First-principles data

a 3-atom Mo cluster on bare TaC(100), lowest flat-lying form
functional: r2SCAN+rVV10
shortest Mo-Mo internuclear distance in the cluster: 2.37 Å
closest contact with a surface C atom: 1.98 Å
net Bader charge of the cluster: 0.40 e
ms of the cluster (Hirshfeld, net): 0.0 μ_B
cluster–support adhesion energy, E_adh (gas-phase cluster fixed in the adsorbed geometry as reference, positive for binding): 8.51 eV

2-atom Mo cluster on bare distorted cubic TaN(100), energetically preferred flat adsorption geometry
functional: GGA-PBEsol
remark: a soft, vacancy-free slab, unlike the real crystal
shortest Mo-Mo internuclear distance in the cluster: 2.28 Å
closest contact with a surface N atom: 1.97 Å
net Bader charge of the cluster: 0.14 e
ms of the cluster (Hirshfeld, net): 0.0 μ_B
cluster–support adhesion energy, E_adh (gas-phase cluster fixed in the adsorbed geometry as reference, positive for binding): 6.06 eV